Crystal  Symmetry  Functional  Result
Tl₂GaF₈  C2/m, no. 12  r2SCAN  n(Ga 4p) per atom summed over filled states 0.6; E_F-referenced center of mass of the occupied Ga 4p partial DOS -6.26 eV; n(F 2p) per atom summed over filled states 5.5; E_F-referenced center of mass of the occupied F 2p partial DOS -4.97 eV
ScZnGa  P63/mmc  r2SCAN  n(Ga 4p) per atom summed over filled states 3.1; E_F-referenced center of mass of the occupied Ga 4p partial DOS -2.54 eV
KCuZrF₇  Cmcm, no. 63  r2SCAN+U  n(F 2p) per atom summed over filled states 5.6; fluorine 2p band centre (filled states only, valence band top at zero) -2.62 eV
V₉Cu  Cmmm, no. 65  r2SCAN  n(V 3d) per atom summed over filled states 4.0; E_F-referenced center of mass of the occupied V 3d partial DOS -1.38 eV; n(Cu 3d) per atom summed over filled states 9.7; E_F-referenced center of mass of the occupied Cu 3d partial DOS -3.42 eV